Computed values

Crystal	System	Method	Shortest In-Cu distance from the solute [Å]	Bader charge of the In solute [e]	Voronoi volume of the In solute [Å³]
In at the Σ13 (431)[-111] symmetric tilt grain boundary in fcc Cu	most stable site, one solute atom per 0.98 nm²	r²SCAN	2.62	0.48	15.0